When Ru on Hf's site in monoclinic HfO2 [P21/c] (charge -1, spin 1/2, about C1 symmetry, nucleus: Hf with 7 O at 2.04 to 2.24 Å, 3.15 Å from the atom with the most spin) is calculated with HSE06 (remark: hardly checked against measurements for such a metal; the isotropic part lacks core polarization), the smallest-magnitude principal value of the ¹⁷⁷Hf hyperfine tensor is 16.5 MHz, the intermediate-magnitude principal value of the ¹⁷⁷Hf hyperfine tensor is 17.2 MHz and the largest-magnitude principal value of the ¹⁷⁷Hf hyperfine tensor is 18.4 MHz.